Q: What does DFT-PBEsol give for YInHf2O7 (Imma) (on the lattice of YInIr2O7)?
A: The Voigt–Reuss–Hill shear modulus is 94.50 GPa, the polycrystalline Young's modulus (Hill) is 252.2 GPa, the Poisson's ratio (Voigt–Reuss–Hill average) is 0.335, the longitudinal acoustic velocity (polycrystalline average) is 6.573 km/s and the isotropic aggregate V_S is 3.276 km/s.

Q: What does DFT-PBEsol give for SnBa6O8 (Fm-3m)?
A: The Voigt–Reuss–Hill shear modulus is 37.50 GPa, the polycrystalline Young's modulus (Hill) is 97.21 GPa, the single-crystal elastic constant C11 is 136.4 GPa, the single-crystal elastic constant C12 is 51.01 GPa and the single-crystal elastic constant C44 is 34.39 GPa.